First-principles data

Crystal	Symmetry	Method	Remark	Formation energy referenced to the P1 phases of InGa2Al3N6 and InB2Al3N6 [meV atom⁻¹]
InGaBAl3N6	Cm	PET-OMat-S (machine-learned potential)	doubtful: the cell and its end members may not have kept one structure	66.69